Calculated properties

monoclinic IGZO (No. 10), Au atom occupying a Ga lattice site (Au(Ga)), Ga and Zn ordered in rows, charge +1, spin 1/2, about Cs symmetry, nucleus: O with 1 Ga at 1.85 Å, 1 Au at 1.99 Å and 1 Zn at 2.04 Å, 3.42 Å from the atom with the most spin, mean of 2 alike by HSE06 hybrid DFT (remark: the sign means little, as η is near 1) => e²qQ/h for ¹⁷O -7.45 MHz, quadrupole asymmetry parameter 1
zinc oxide, Cu atom occupying a Zn lattice site (Cu(Zn)), charge +1, spin 1, about C1 symmetry, nucleus: O with 1 Cu at 1.91 Å and 3 Zn at 1.99 to 2.02 Å, 1.91 Å from the atom with the most spin by DD-PBE0 on HSE06 geometries (remark: the sign means little, as η is near 1) => e²qQ/h for ¹⁷O -1.19 MHz